Simulation summary

Within PW6B95-D3(BJ)//ωB97X-D3(BJ), the gas-phase reaction Hf(CH3O)3Cp + cyclo[NHSiH2NHSiH2] → Hf(NHSiH2NHSiH2OCH3)(CH3O)2Cp (second reactant: a molecular model of a silazane ring of two Si; surface modeled: silicon nitride) (remark: not checked against measurements; the new group bends back onto the metal, which a surface may not allow; a structure keeps a stray imaginary mode) is found to have a heat of reaction ΔH at 298 K of -100.1 kJ/mol.
Within harmonic transition-state theory on optB88-vdW//rev-vdW-DF2, the reaction Al(N(CH3)2)Cl* → AlCl* + N(CH3)2* on Al/Cu-terminated θ-CuAl2(101) (remark: the same calculation in rev-vdW-DF2 missed its lab check on barriers) is found to have a base-10 logarithm of the forward reaction rate constant in s⁻¹ at 200 °C of 5.8, a base-10 logarithm of the forward reaction rate constant in s⁻¹ at 300 °C of 7.1, a base-10 logarithm of the forward reaction rate constant in s⁻¹ at 400 °C of 8.1 and a log₁₀(k_−1/s⁻¹), reverse step, per site with θ = 1 for each reacting adsorbate, T = 300 °C of 9.0.
One Kr atom in a-HfAl₂O₅ (at one cell's bottleneck, in a ring of 4 Al, 2 Hf and 6 O atoms, centred 1.14 Å from the nearest atom of the undisturbed glass, closest contact Kr to O 2.47 Å) was studied in rev-vdW-DF2 on r2SCAN+rVV10 geometries (remark: not checked against measurements; a learned potential made the glass; bonds of the glass change; one of the path's saddles is unconfirmed, so the barrier may be too low; a lower path may be missing), where its energy barrier for permeation from the gas phase to the highest saddle point on the most favourable path through the glass equals 7.01 eV and its diffusion barrier (highest point on the lowest-barrier path through the glass, relative to the lowest-energy site) equals 4.11 eV.
Within HISS, an O vacancy near the polar 4H-SiC/SiO₂ interfaces (model 4) (5.1 Å into the amorphous SiO2 from interface 1, the Si face, (0001), of 4H-SiC against SiO2, total charge 0, reaction: Si-Si + a free H atom → Si• + H-Si, or a bridge of H) (remark: one path at one site in one model; not checked against measurements) is found to have an E_IS relative to neutral site + free H atom of 0.06 eV, a TS energy vs. the neutral site alone plus a free H atom of 0.12 eV and an E_FS relative to neutral site + free H atom of -2.41 eV.
Within r2SCAN+rVV10, Ruddlesden-Popper-type Sr₄Sn₃O₁₀ (unstressed P21/c phase, ideal Ruddlesden-Popper setting with a ≤ b) (remark: not checked against measurements; the Ruddlesden-Popper cell can't hold tilts that may lower it) is found to have a mean bridging-anion bond angle between neighbouring octahedra of 159.9 deg and a max. cell-angle deviation from 90° of 0.2 deg.
the gas-phase protolysis MgCp2 + N2H4 → Mg(NH2NH)Cp + CpH was studied in ωB97M-V//ωB97X-D3(BJ) (remark: this method missed its lab check on activation energies; the saddle lies below the separated products), where its Δ‡H at 298 K (singlet PES, referenced to separated reactants) equals 67.5 kJ/mol.
Within PBEsol ΔSCF on r2SCAN+rVV10 geometries, a C atom (in C2H5Ga; bonded to 2 H, C and Ga) of the adsorbed product of the step O-H* + O-GaEt2* → (O)2GaEt* + C2H6 (earlier: GaEt3 binds at O-H and loses Et as C2H6) on hydroxylated α-Al₂O₃(0001) slab carrying 15.3 bridging OH groups per square nanometer of surface (areal coverage of 0.73 per square nanometer) (remark: not checked against measurements; the product may have lower forms) is found to have a C 1s core-level shift vs. C bonded to 2 H, C and Ga in gas-phase GaEt3 of -1.12 eV.
Within r2SCAN+rVV10, WCl5 adsorbed on θ-TaN(0001), with a full layer of NH in the places of the next N (coverage 1.12 per nm², intact) (remark: the program warned about an electronic state; an idealized termination) is found to have a net QTAIM charge of the adsorbate of -0.66 e, a ΔWF on adsorption of 2.29 eV and an absolute value of the Hirshfeld magnetic moment on the adsorbate of 1.74 μB.